Simulation summary

- KLiAl2Si2 (space group P4mm): DFT (PBEsol) ΔH_f -0.10 eV per atom
- O2Ti(B) (space group C2/m): BEEF-vdW ΔH_f -3.10 eV per atom; vs measured: TiO2 (phase not stated): formation enthalpy = -912 kJ/mol, or -3.15 eV/atom (298 K)
- AlCaPd2 (space group Pmmn): WC (remark: doubtful: it includes the strain energy of another functional's geometry) ΔH_f -0.77 eV per atom
- MgMn2P2 (space group P-3m1): PET-OMat-S (machine-learned potential) ΔH_f -0.46 eV per atom
- CdCuLa2Si2 (space group P-6m2): r2SCAN meta-GGA ΔH_f -0.60 eV per atom
- ordered CsNa1.5Li0.5Sb0.5As0.5 (space group Pm): DFT (PBEsol) ΔH_f -0.42 eV per atom
- GeLa2O9Ti2 (space group C2/m): DFT (PBEsol) ΔH_f -3.05 eV per atom
- AlC2Hf4P (space group P-6m2): PET-MAD-S 1.6 (machine-learned potential) ΔH_f -1.04 eV per atom
- ordered ScTa0.5Nb0.5Ge (space group P-4m2): optB86b-vdW ΔH_f -0.64 eV per atom
- GaIn6Sb7 (space group R3m): BEEF-vdW (remark: doubtful: it includes the strain energy of another functional's geometry) ΔH_f -0.09 eV per atom
- Ca3YLu2Co6 (space group Cmmm): DFT-LDA (remark: doubtful: it includes the strain energy of another functional's geometry) ΔH_f 0.11 eV per atom
- AgPd3Zr2 (space group P4mm): BEEF-vdW ΔH_f -0.60 eV per atom
- AuCN (space group P6mm): r2SCAN meta-GGA (remark: doubtful: it includes the strain energy of another functional's geometry) ΔH_f 0.30 eV per atom
- Ag2SrTe2 (space group P-3m1): HSE06 hybrid DFT ΔH_f -0.90 eV per atom
- CuInSc (space group P63/mmc): AM05 ΔH_f -0.35 eV per atom
- AuY4Zn (space group P4/mmm): DFT-LDA ΔH_f -0.39 eV per atom
- Y2IrSi (space group Amm2): r2SCAN+SOC ΔH_f -0.94 eV per atom
- ordered In0.5Al0.25Ga0.25S (space group C2): DFT (PBEsol) ΔH_f -0.68 eV per atom
- N2TaV (space group Cmc21): r2SCAN meta-GGA ΔH_f -1.33 eV per atom
- Br8HfTh (space group I-4m2): HSE06 hybrid DFT ΔH_f -1.69 eV per atom
- B2C2Ca (space group I4/mcm): r2SCAN meta-GGA ΔH_f -0.48 eV per atom
- C2N2NbV3 (space group Pmm2): r2SCAN meta-GGA ΔH_f -0.72 eV per atom
- AsCdCs (space group C2/m): DFT-LDA (remark: doubtful: it includes the strain energy of another functional's geometry) ΔH_f -0.31 eV per atom
- CIrV2 (space group R3m): HSE06 hybrid DFT ΔH_f -0.68 eV per atom